First-principles data

Task: estimate the derived from HSE06, and from the study of self-trapping (r²SCAN+rVV10, with the carrier's self-interaction removed), with any spin-orbit correction result for RbNaIn₂F₆ (Pc, no. 7).
Answer: calculated conduction band minimum relative to the small hole polaron level, with any spin-orbit correction to E_g 1.37 eV